Simulation summary

| Compound | Space group | System | Theory | DOS within ~0.2 eV of EF [states/eV per atom] |
|---|---|---|---|---|
| niobium tungsten selenide NbWSe4 | Cm | constrained to the NbWTe4 lattice | r2SCAN+rVV10 | 0.474 |